Calculations on a bilayer of GaSe-type Ga2SeTe (Se-Ga-Ga-Te from the bottom) on ZrSe2 in AbC BccB stacking (sites lettered from the bottom, anions in capitals, strained to a common lattice) with rev-vdW-DF2 (remark: not checked against measurements; rough, as the gap is nearly or fully closed; sensitive to the choice of valence shells) yield an energy relative to AbC AbbA stacking of 24.70 meV per unit cell and an interlayer gap Δz between the interfacial atomic planes of 3.190 Å.